Calculated properties

Formula, Space group, Case, Method, Remark, Volume [Å³ per atom]
Ag2Cu2Al3, I4mm, +1% biaxial strain in the (001) plane, SevenNet-l3i5 (machine-learned potential), doubtful: it relaxed to a cell whose proportions differ from the given one's by over 8%, 15
monoclinic Pt4PdNi3Si8, No. 6, -, DFT (LDA), -, 14